Calculated properties

compound & space group & case & functional & remark & ionization energy [eV] \\
\hline
(110)-oriented Sr$_2$PtH$_6$ surface & #64 & film thickness 5.1 Å & N12-SX & - & 4.9 \\
Cs2SnBr4I2 & I4/mmm & (100) surface, 11.9 Å film & vdW-DF3-opt1 & - & 6.4 \\
CsScGeBr6 & P312 & (11-20) surface, 14.0 Å film & DFT (PBEsol) & - & 6.3 \\
ZrTiSe$_2$Te$_2$ & - & isolated sheet & HSE06 hybrid DFT & - & 5.0 \\
MgSn2As2 & R-3m & (11-20) surface, 6.1 Å film & DFT (PBEsol) & - & 4.2 \\
(110)-oriented Mg$_2$SeTe surface & #123 & film thickness 8.6 Å & DFT-LDA & - & 5.4 \\
(010)-oriented Sc$_2$BiSbO$_8$ surface & #65 & film thickness 10.4 Å & LAK & - & 7.6 \\
bismuth selenobromide (BiSeBr) & #186 & isolated sheet, 3 layers thick & HSE12 & doubtful & 7.2 \\
Bi$_2$Sb$_2$Se$_3$Te$_3$ & #10 & isolated sheet, layer count 1 & DFT-LDA & - & 5.6 \\
VSn$_3$SSe$_7$ & #6 & isolated sheet, layer count 1 & HISS & doubtful: this k-mesh is coarse for a metal & 6.7 \\
(010)-oriented double perovskite Ca$_2$AlNbO$_6$ surface & - & film thickness 8.1 Å & DFT (PBEsol) & - & 5.9 \\
(10$\bar{1}$0)-oriented NaAcPo$_2$ surface & #166 & film thickness 8.3 Å & optPBE-vdW & - & 4.5 \\
sodium hydrosulfide (NaHS) & #160 & (11$\bar{2}$0)-oriented surface, film thickness 6.6 Å & r2SCAN meta-GGA & - & 5.6 \\
KCuCl2 & R-3m & (11-20) surface, 9.7 Å film & DFT (PBEsol) & - & 5.3 \\
(010)-oriented VCoNi$_2$Si$_5$ surface & #44 & film thickness 3.8 Å & r2SCAN meta-GGA & - & 4.5 \\
(110)-oriented BaCa$_3$Se$_4$ surface & #123 & film thickness 12.2 Å & HSE06 hybrid DFT & - & 4.9 \\
ytterbium oxybromide (YbOBr) & #129 & isolated sheet, layer count 1 & optB86b-vdW & 4f levels left out & 7.3 \\
(001)-oriented B1 sodium hydride surface & - & film thickness 11.9 Å & DFT-LDA & - & 4.3 \\
thorium nitride fluoride (ThNF) & #166 & (10$\bar{1}$0)-oriented surface, film thickness 5.7 Å & DFT (PBEsol) & - & 3.7 \\
(11$\bar{2}$0)-oriented MgCdSe$_2$ surface & #166 & film thickness 3.9 Å & LAK & - & 5.7 \\
Rb$_2$CdF$_2$Cl$_2$ & - & (100) thin film, film thickness ~9 Å, plane indexed on the ordered lattice, Zn replacing the outermost Cd atoms & r2SCAN meta-GGA & - & 6.2 \\
(001)-oriented Pb$_5$S$_4$Se surface & #87 & film thickness 11.9 Å & HSE06 hybrid DFT & - & 5.0 \\
(100)-oriented In$_3$PAs$_2$ surface & #44 & film thickness 4.3 Å & WC & - & 5.2 \\
(010)-oriented PbSnSTe surface & #11 & film thickness 8.6 Å & TASK & - & 4.6 \\